Simulation summary

When the breaking of the gallium–oxygen bond by HF in water in the Ga(OH)<sub>2</sub>(H<sub>2</sub>O)–OZn(OH)(H<sub>2</sub>O)<sub>2</sub> cluster model of indium, gallium, zinc or tin oxide (for example IGZO or ITO) (microsolvated by 3 extra waters, 1 mol/L etchant, metal binds the entering ligand first) is calculated with ωB97M-V/C-PCM//B3LYP-D4 (remark: this method missed its lab check; includes the metal's uptake of water; the metal may hold too few waters; forms with a further bridge, which can be much lower, were left out), the G<sub>rel</sub> of the reactant complex (RC) at 25 °C, with the infinitely separated reactants set to zero is -48.2 kJ/mol, the activation free energy from the separated reactants to the first transition state (Ga–F bond formation) at 25 °C is -20.7 kJ/mol, the free energy at 25 °C of the intermediate with the bond unbroken and a new non-aqua ligand on the metal centre, relative to the isolated reactants is -36.5 kJ/mol and the G(TS2) − G(separated reactants) for the Ga–O bond-breaking step at 25 °C is -13.6 kJ/mol. We ran G0W0@ωB97X-D3(BJ)//ωB97X-D3(BJ) on gaseous Ir(acac)2 (name: bis(acetylacetonato)iridium) (remark: not checked against measurements) and found that its ionisation energy of occupied level 25, counted from the highest, degenerate levels grouped is 16.5 eV, its ionisation energy of occupied level 26, counted from the highest, degenerate levels grouped is 17.0 eV, its ionisation energy of occupied level 27, counted from the highest, degenerate levels grouped is 17.2 eV, its ionisation energy of occupied level 28, counted from the highest, degenerate levels grouped is 18.4 eV, its ionisation energy of occupied level 29, counted from the highest, degenerate levels grouped is 19.3 eV and its ionisation energy of occupied level 30, counted from the highest, degenerate levels grouped is 22.6 eV. We ran hybrid DFT (HSE06) on an O vacancy near the interface of nitrided SiO2 on the polar faces of 4H-SiC (2.1 Å into the amorphous SiO2 from interface 1, the Si face, (0001), of 4H-SiC against nitrided SiO2, total charge 0, reaction: Si-Si + H2O → Si-OH + H-Si) (remark: one path at one site in one model; not checked against measurements) and found that its activation energy of the forward reaction is 0.75 eV, its reverse barrier is 2.59 eV and its energy difference between final and initial states, E<sub>f</sub> − E<sub>i</sub> is -1.84 eV. We ran HSE06-D3(BJ)//r²SCAN+rVV10 on the etch step (*N)2(*NH)SiF + HF(g) + NH3(g) → (*N)2SiF2···*NH2 + NH3(g) (HF adding across the Si-N back bond (to *NH), with NH3 as the proton's relay) on β-Si3N4(0001) with 6.0 OH and 6.0 NH per nm² (1.50 nm² cell) (remark: not checked against measurements; a proton is already shared or passed in the adsorbed state; the surface is metastable, as it has a lower form) and found that its total co-adsorption energy of the two molecules in the initial state, negative for binding is -1.36 eV.